Formula & Theory & Remark & Calculated gap without tail states [eV] \\
\hline
Sb$_{25}$Se$_{75}$ glass & HSE & a learned potential made the glass; the network and its density may be an artifact of the potential & 1.957 \\
Se$_{60}$Sb$_{23}$As$_{17}$ glass & HSE & a learned potential made the glass; the network and its density may be an artifact of the potential & 2.004 \\
amorphous As16Sb8Se76 & HSE & a learned potential made the glass; the network and its density may be an artifact of the potential & 2.120 \\
S$_{73}$Sb$_{18}$As$_{9}$ glass & r²SCAN+D3 & a learned potential made the glass; the network and its density may be an artifact of the potential & 1.963 \\
Se$_{51.6}$S$_{25.4}$Ge$_{12}$Sb$_{11}$ glass & HSE & a learned potential made the glass & 2.446 \\
Se$_{76}$Ge$_{12}$Sb$_{12}$ glass & HSE & a learned potential made the glass & 2.271 \\